DFT (r2SCAN) run on LuScO₃ (Pnma) finished: minimum Sc–O interatomic distance = 2.07 Å, minimum Lu–O interatomic distance = 2.17 Å
DFT (r2SCAN) run on K₂Na₄Be₂O₅ (P4₂/mnm) finished: minimum Be–O interatomic distance = 1.55 Å, minimum Na–O interatomic distance = 2.24 Å, minimum K–O interatomic distance = 2.68 Å
DFT (r2SCAN) run on Mg2AlCr3S8 (R-3m) finished: minimum Al–S interatomic distance = 2.42 Å, minimum Mg–S interatomic distance = 2.42 Å, minimum Cr–S interatomic distance = 2.43 Å
DFT (r2SCAN) run on Zr₃Zn₃N (Fd3̄m) finished: minimum Zr–N interatomic distance = 2.26 Å, dNN(Zn–Zn) = 2.59 Å
DFT (r2SCAN) run on SrBiO₂(NO₃) (Cm) finished: minimum N–O interatomic distance = 1.25 Å, minimum Bi–O interatomic distance = 2.18 Å, minimum Sr–O interatomic distance = 2.48 Å
r²SCAN+rVV10 run on CrPSe₄ (C2/m) finished: minimum P–Se interatomic distance = 2.18 Å, minimum Cr–Se interatomic distance = 2.52 Å
r²SCAN+rVV10 run on NaGdSe₂ (R3̄m) finished: minimum Gd–Se interatomic distance = 2.89 Å, minimum Na–Se interatomic distance = 3.01 Å
r²SCAN+U run on Magnéli phase V₉O₁₇ finished: minimum V–O interatomic distance = 1.70 Å
r²SCAN+rVV10 run on Al₂TeSe₄ (I4/m) finished: minimum Al–Se interatomic distance = 2.41 Å, minimum Te–Se interatomic distance = 2.83 Å
r²SCAN+rVV10 run on churchite-type YPO₄·2H₂O finished: minimum H–O interatomic distance = 0.98 Å, minimum P–O interatomic distance = 1.54 Å, minimum Y–O interatomic distance = 2.26 Å
DFT (r2SCAN) run on Mg30CdZnO32 (P4/mmm) finished: minimum Mg–O interatomic distance = 2.00 Å, minimum Zn–O interatomic distance = 2.00 Å, minimum Cd–O interatomic distance = 2.22 Å
DFT (r2SCAN) run on La3TiAs5 (P63/mcm) finished: minimum Ti–As interatomic distance = 2.63 Å, dNN(As–As) = 2.98 Å, minimum La–As interatomic distance = 3.01 Å